DFT results

[DFT-LDA] SrCaAg (space group I4mm), (100) surface, 9.5 Å film: electron work function = 2.26 eV
[TM] Au4Ag3In2 (space group C2/m, No. 12), (100) facet, 8.8 Å thick film (remark: doubtful): DOS within ~0.2 eV of EF = 0.312 states/eV per atom